Compound & Symmetry & Method & Result & lab value \\
\hline
cinnabar-type HgSe & - & r2SCAN+rVV10 & formation energy from the elements -0.25 eV per atom & HgSe (F-43m): formation enthalpy = -59.5 kJ/mol (298 K) \\
Co3HgO6 & C2/m & r2SCAN+U & ρ_calc 6.89 g/cm³; E_compound − E_competing phases 71 meV/atom & - \\
Zr2CCl2 & P-3m1 & HSE06 hybrid DFT & calculated energy band gap 0.00 eV & - \\
CrCo2AsO6 & R3 & r2SCAN+U & ρ_calc 5.71 g/cm³ & - \\